1. Ba2Ge3Sn (Pmm2): N12 mean density of states in a window of roughly ±0.2 eV centred on EF 0.461 states/eV per atom
2. SnSi3 (Cmcm), -3% biaxial strain parallel to (001), zero out-of-plane strain: DFT-LDA calculated bandgap 0.0 eV